Calculated properties

Task: estimate the PBEsol on HSE06 geometries result for S on N's site next to Si on Al's site in wurtzite AlN (space group P63mc) (charge +1, spin 1/2, about Cs symmetry).
Answer: integrated spin density summed over all Al sites 0.28 electrons, integrated spin density summed over all N sites 0.37 electrons, integrated spin density summed over all S sites 0.01 electrons and integrated spin density summed over all Si sites 0.35 electrons

Task: estimate the r2SCAN molecular dynamics result for one impact of a neutral 5 eV H atom on clean Si₀.₅Ge₀.₅(100) p(2x2) slab with tilted dimers (incident along the normal, aimed at a point 0.1 Å from the highest Si atom, on a line that passes 0.10 Å from Si 0.9 Å below the top and 1.97 Å from Ge 3.1 Å below the top, slab at 0 K) (remark: not checked against measurements; one trajectory, not a mean).
Answer: substrate broken-bond count (final state) 0.00

Q: What does r2SCAN ΔSCF on r2SCAN+rVV10 geometries give for a surface N atom (bonded to 3 Si; 2.0 Å below the adsorbate-free surface's top heavy atom) beside reacted acetylacetone (enol) (split into C5H7O2 (on Si) and H (on N)) on bare β-Si₃N₄ (10-10) surface (adsorbate coverage of 0.76 per nm²) (remark: its lab check passed, but had no case like this; other products may be lower)?
A: The EB(N 1s) (adsorbate-free surface E_vac = 0, calibrated to one experimental line) is 403.11 eV, the N 1s chemical shift referenced to the substrate's own N 1s line is -0.40 eV, the N 1s XPS shift due to initial-state effects, measured from the substrate's own peak is -0.40 eV and the final-state relaxation term in BE(N 1s) − BE(substrate N 1s) is 0.00 eV.

Task: estimate the binary-encounter-Bethe (BEB) theory on G0W0 levels//ωB97X-D3(BJ) result for gaseous SiMe3(NiPr2) (name: (diisopropylamino)trimethylsilane) (remark: not checked against measurements).
Answer: total ionisation cross section σ_ion for 8 eV electrons 0.00262 Å², total ionisation cross section σ_ion for 10 eV electrons 0.360 Å², total ionisation cross section σ_ion for 12 eV electrons 1.12 Å², total ionisation cross section σ_ion for 15 eV electrons 4.35 Å², total ionisation cross section σ_ion for 20 eV electrons 12.2 Å² and total ionisation cross section σ_ion for 30 eV electrons 23.3 Å²

Q: What does r2SCAN+rVV10 give for a neighbouring Nb_W + C_S defect pair in a free-standing 2H-WS₂ monolayer (remark: a lower bound, as the guest's own compounds aren't counted; not checked against measurements)?
A: The formation energy when neutral (W-rich, with Nb from bcc Nb and C from graphite) is 1.94 eV and the formation energy when neutral (S-rich, with Nb from bcc Nb and C from graphite) is 0.66 eV.

Task: estimate the r2SCAN+rVV10 result for 1.9 Br/nm² adsorbed on the initially bare 4H-SiC (11-20) surface (1.07 nm² surface cell).
Answer: average Bader charge, before surface modification, on surface C atoms that receive 1 added Br -2.78 e, avg. Bader partial charge, surface C carrying 1 added Br, after modification -2.03 e, average initial length of the C–Si back bonds left unbroken by the modification, for surface C atoms that bond to 1 added Br 1.799 Å and mean C–Si back-bond length after modification, intact back bonds of surface C bonded to 1 added Br 1.892 Å

Q: What does optB88-vdW//rev-vdW-DF2 give for the loss of one O atom from adsorbed HCOOH to the Mo(321) surface, leaving CHOH* and O*, at a fluorine precoverage of 10.8 atoms per nm² (surface cell area 1.11 nm²) (remark: the same calculation in rev-vdW-DF2 missed its lab check on clean surfaces' barriers)?
A: The activation energy from the adsorbed reactant is 0.34 eV, the reverse reaction barrier with respect to separately adsorbed products is 0.86 eV and the change in transition-state energy from the clean surface, with both energies relative to the gas is 0.98 eV.

Q: What does r2SCAN with half a core hole give for an O atom (of a hydroxyl; neighbours Ga at 2.04 Å (which has 5 O), Zn at 2.08 Å (4 O); H at 0.979 Å; 0.98 Å from the defect) at interstitial H (charge +1; as a hydroxyl; nearest metals Ga at 2.4 Å, Zn at 2.5 Å, Zn at 2.6 Å, Zn at 2.8 Å and Ga at 2.9 Å) in amorphous Ga-Zn-O with Ga:Zn = 1:2 (remark: such values missed their lab check; a learned potential made the glass; includes a lasting rearrangement of the glass)?
A: The O K-edge XANES onset shift (same atom, with defect minus without) is 1.21 eV and the O K-edge NEXAFS centroid shift referenced to the same atom without the defect is 0.64 eV.

Task: estimate the HSE06 on r2SCAN geometries result for interstitial Ag at the perfect screw dislocation in Ge (space group Fd-3m) (Burgers vector 1/2⟨110⟩, line along ⟨110⟩, core structure: glide set, reconstructed with a double period, one defect per 16.1 Å of line) (remark: the same calculation in r2SCAN missed its lab check in Si; the clean core has a lower form, which was corrected for; an electronic state is unsure).
Answer: dislocation binding energy for a Fermi level 0.17 eV above the valence band maximum, positive if attractive 1.27 eV and dislocation binding energy for a Fermi level 0.42 eV above the valence band maximum, positive if attractive 1.27 eV

Q: What does optB88-vdW//rev-vdW-DF2 give for the reaction Ru(Me-amd)2(CO)2* → Ru(CH3NC(CH3)NCH2)(Me-amd)(CO)2* + H* on Ru/Si-terminated CsCl-type RuSi(110) (Me-amd: N,N'-dimethylacetamidinate) (remark: the same calculation in rev-vdW-DF2 missed its lab check; the barrier may be too low, as DFT didn't follow the whole path)?
A: The activation energy from the adsorbed reactant is 1.05 eV and the transition-state energy relative to the gas-phase reactant is -0.33 eV.

Task: estimate the rev-vdW-DF2 result for HiPr-amd adsorbed on Al-terminated NiAl(100) (HiPr-amd: N,N'-diisopropylacetamidine) (remark: this method missed its lab check).
Answer: Ead (negative = bound) -2.76 eV and energy of formation from CH₄(g), NH₃(g) and H₂(g) 3.93 eV

Q: What does DFT (r2SCAN) give for an O atom (bonded to 1 In and 3 Zn at 1.94 to 2.14 Å) in amorphous In-Zn-O with In:Zn = 1:2 (melt-quench model no. 5, without defects) (remark: such values missed their lab check; a learned potential made the glass)?
A: The C_Q(¹⁷O) is -1.26 MHz and the EFG tensor asymmetry is 0.76.

Q: What does HSE06 on r2SCAN+rVV10 geometries give for polar orthorhombic (Pca21) Hf0.5Zr0.5O2 with S on 1.56% of the anion sites (stress-free, one quasi-random Hf16Zr16O63S cell, lowest unconstrained path found for polarization reversal in 32 formula units)?
A: The calculated band gap (at the transition state) is 4.7 eV.

Q: What does B3LYP-D4/C-PCM give for the first transition state for wet HF₂⁻ cleavage of the Si-O bond in Si(CH₃)(OH)₂-OSiH₃, a low-k organosilicate cluster model, in water (1 further explicit water, etchant at 1 mol/L, associative path; at this point: Si-F forms)?
A: The silicon–oxygen separation along the bond to the leaving group is 1.700 Å, the imaginary-mode frequency νi (magnitude) is 125 cm^-1, the forming Si–F bond distance is 2.136 Å and the angle of the bond being formed to the leaving-group bond is 175 °.

Q: What does r2SCAN-D4//ωB97X-D3(BJ) give for the gas-phase dissociative electron attachment e⁻ + SnMe3(NiPr2) → SnMe2(NiPr2) + CH3⁻ (remark: not checked against measurements)?
A: The thermochemical threshold Eth(0 K) is 2.59 eV.

Q: What does PBEsol on r2SCAN geometries give for an extra V atom in amorphous TaB2 (relaxed from the largest voids, mean over sites) (remark: the same calculation in r2SCAN missed its lab check; a learned potential made the glass; single hops understate the barrier to diffusion)?
A: The lowest single-hop migration barrier is 3.22 eV and the solution energy at the transition state of the lowest-barrier hop (bulk V reference) is 2.26 eV.

Task: estimate the r2SCAN on r2SCAN+rVV10 geometries result for a surface Si atom (bonded to 3 Co and 2 Si, and to Cl of the adsorbate; level with the adsorbate-free surface's top heavy atom) beside intact adsorbed MoOCl4 on uncovered (111) face of CoSi₂ with a terminal silicon–cobalt–silicon trilayer (adsorbate coverage of 0.91 per nm²) (remark: partly dissociated, with a bond stretched by over 18%; at best metastable, as a reacted form is lower).
Answer: ground-state Bader charge of Si 0.86 e and Bader charge of Si with the core hole (hole charge included) -0.04 e

Q: What does transition-state theory on RPBE//r2SCAN+rVV10 give for the ligand transfer F* + AlCl3 → Cl* + AlFCl2, which hands Cl to a top Hf atom (originally bonded to 6 F) on (100) surface of HfF₄ (1.52 nm² surface cell) (remark: r2SCAN+rVV10 missed its lab check on barriers; the products lie above the transition state)?
A: The log10 of the surface reaction rate constant in s⁻¹ at 150 °C, from the adsorbed state is 8.0, the log10 of the surface reaction rate constant in s⁻¹ at 250 °C, from the adsorbed state is 8.7 and the log10 of the surface reaction rate constant in s⁻¹ at 350 °C, from the adsorbed state is 9.2.

Q: What does PBE0-D3(BJ)//ωB97X-D3(BJ) give for the reactant complex of the gas-phase ligand exchange InHCl2 + AlH3 → InH2Cl + AlH2Cl (singlet) (remark: not checked against measurements)?
A: The 298 K enthalpy referenced to the isolated reactants is -84.6 kJ mol⁻¹.

Task: estimate the r2SCAN with a full core hole result for an O atom (neighbours In at 2.06 Å (which has 5 O), In at 2.07 Å (6 O), In at 2.15 Å (6 O)) in amorphous In-Zn-O with In:Zn = 5:1 (pristine, quenched model 7, 1 eV broadening, energies calibrated against the measured ZnO peak) (remark: such values missed their lab check; a learned potential made the glass).
Answer: X-ray absorption onset E_onset at the O K edge (0.25 Mb criterion) 531.37 eV, O K-edge XAS intensity-weighted average energy (IWAE, 528–548 eV) 538.29 eV, E_peak (O K-edge XAS, peak 1 of 3) 533.3 eV, absorption peak position E_peak at the O K edge (peak 2 of 3) 536.7 eV and photon energy at the 3rd of 3 O K-edge absorption maxima 540.1 eV

Q: What does r2SCAN+rVV10 give for an O dangling bond with three Hf back bonds close to the interface of amorphous HfO₂ on monolayer MoS₂ (1.8 Å into the amorphous HfO2 from interface 1, total charge 0, reaction: O-H → bare O + H on a nearby anion) (remark: one path at one site in one model; only H's modes are counted; not checked against measurements)?
A: The zero-point energy correction to the forward activation energy, with hydrogen is -0.140 eV, the ZPE(TS) − ZPE(initial state), D isotope is -0.099 eV, the zero-point shift of the backward barrier, protium is -0.131 eV, the zero-point shift of the backward barrier, ²H is -0.092 eV, the reaction ZPE change, products minus reactants, with ¹H is -0.009 eV and the ZPE correction to ΔE_rxn with D in place of H is -0.007 eV.

Task: estimate the DFT (r2SCAN) result for Si hopping between interstitial positions in N3 Ta4 (space group I4/mmm) (defect rock salt, vacancies ordered).
Answer: QTAIM (Bader) net atomic charge of Si at the saddle point -0.48 e, Si magnetic moment at the saddle point 0 μ_B, defect relaxation volume in the saddle-point configuration 20.2 Å³ and minimum Si-N distance at the transition state 1.77 Å

Task: estimate the DD-r2SCAN result for the Si-vacancy pair (Si_Ga–Vac_In) in Ga1 In1 O4 Zn1 (space group P2/m) (with an ordered cation distribution, In sublattice site surrounded by 6 O at 2.19 Å on average, net spin moment 2 μB when the charge is 0 and 1 μB when it is -1) (remark: one charge is never the lowest (negative U); the same atoms are lower as another defect; such values missed their lab check).
Answer: Eem^vert (e⁻ capture, initial q = 0) 1.10 eV, vertical photoionisation energy for electron release from charge state -1 3.56 eV, vertical emission energy for radiative capture of a hole by the defect in charge state -1 0.52 eV and vertical valence-band-to-defect transition energy, initial charge 0 2.99 eV

Task: estimate the PBEsol ΔSCF on r2SCAN+rVV10 geometries result for a C atom (in C2H6Ga; bonded to 3 H and C) of the adsorbed product of the step O-GaEt2* → O-GaHEt* + CH2=CH2 (earlier: GaEt3 binds at O-H and loses Et as C2H6) on low-cristobalite SiO₂ (101) facet terminated by single silanols at 4.9/nm² (adsorbate coverage of 0.61 per nm²) (remark: its lab check passed, but had no case like this; the product may have lower forms).
Answer: EB(C 1s) (adsorbate-free surface E_vac = 0, calibrated to one experimental line) 289.90 eV

Task: estimate the DFT (r2SCAN) result for Zn₂SnO₄ (P₄₁₂₂) with Zr/(Zr+Zn) = 3.12% (7.7×10²⁰ cm⁻³) (ordered neutral dopant array, site with 6 oxygen neighbours, undoped r2SCAN cell, site symmetry 2) (remark: not checked against measurements; another form is close in energy, and other methods may prefer it).
Answer: c-axis strain εc for an unconstrained cell 0.497 %, lattice strain perpendicular to the c axis upon cell relaxation 0.462 %, relative change in lattice parameter per unit dopant concentration 6.14 Å³ and calculated Eg(strained) − Eg(unstrained) for the dopant-induced lattice strain alone -0.060 eV

Q: What does r2SCAN on HSE06 geometries give for Nb on Hf's site next to Sc on Hf's site in monoclinic HfO2 (space group P21/c) (charge +1, spin 1/2, about C1 symmetry)?
A: The integrated spin density summed over all Hf sites is -0.04 electrons, the integrated spin density summed over all Nb sites is 0.00 electrons, the integrated spin density summed over all O sites is 1.05 electrons and the integrated spin density summed over all Sc sites is -0.01 electrons.

Task: estimate the r2SCAN+rVV10//rev-vdW-DF2 result for TaF5 adsorbed on Al-terminated Al3Ta(110) precovered with 3.6 CH3CH(CH2)CH3 per nm² (1.4 nm² cell) (remark: the same calculation in rev-vdW-DF2 missed its lab check on clean surfaces; the layer rearranges into a higher form than its reference, and a lower one may exist; an adsorbed state may be short-lived).
Answer: Ead (negative = bound) -1.66 eV and weakening of adsorption relative to the clean surface (positive if weaker) 0.91 eV

Q: What does rev-vdW-DF2 give for the band of the rock of CH3 bonded to N (the highest in wavenumber of 3 such; one mode per cell) at the reacting site after the step SiMe3(NMe2) → SiMe3* + NMe2* on Ru(0001) with hcp-site O at one-quarter-monolayer coverage in a (2×2) arrangement (cell area 1.0 nm²) (remark: such values missed their lab check in r2SCAN+rVV10; the product may have lower forms)?
A: The harmonic frequency is 1170 cm^-1.

Q: What does DD-RSH-CAM give for a substitutional Au impurity at the Ga site in Al7 Ga1 N8 (space group Cm) (atomically ordered alloy) (remark: a further charge may be stable)?
A: The q_min (lowest stable charge state) is -2 e.

Task: estimate the ωB97M-V//ωB97X-D3(BJ) result for the oxidative addition of SiH₂Cl₂ to Rh(C₂H₄)₂(acac) in the gas phase, giving RhH(SiHCl₂)(C₂H₄)₂(acac) (acac: acetylacetonate) (remark: this method missed its lab check on activation energies).
Answer: ΔH‡ (298 K, singlet path, vs. separated reactants) 8.7 kJ mol⁻¹

Q: What does optB88-vdW//rev-vdW-DF2 give for the reaction AlH(CH3)2* → Al(CH3)2* + H* on Al-terminated RuAl(100) precovered with 1.9 chd per nm² (1.61 nm² cell, chd: 1,3-cyclohexadiene) (remark: the same calculation in rev-vdW-DF2 missed its lab check on clean surfaces' barriers; the program warned about an electronic state)?
A: The activation energy from the adsorbed reactant is 1.02 eV, the reverse reaction barrier with respect to separately adsorbed products is 0.32 eV and the transition-state energy relative to the gas-phase reactant is -1.05 eV.

Q: What does harmonic transition-state theory on rev-vdW-DF2 give for the reaction NHNH* → 2 NH* on Pt(111) (remark: this method missed its lab check on barriers)?
A: The log10 of the rate constant of the forward reaction in s⁻¹ at 200 °C is -1.1, the log10 of the rate constant of the forward reaction in s⁻¹ at 300 °C is 1.4, the log10 of the rate constant of the forward reaction in s⁻¹ at 400 °C is 3.2, the log10 of the backward rate constant in site⁻¹ s⁻¹ at 300 °C and unit coverages is -9.3 and the log10 of the reactive sticking coefficient at 300 °C is -2.5.